First-principles data

## Ca<sub>3</sub>Mg<sub>4</sub>Y<sub>2</sub>, (0001)-oriented film, about 10 Å thick (on the ordered crystal's own axes), with Sr for the outermost Ca
LDA (VWN) results
computed band gap: 0.0 eV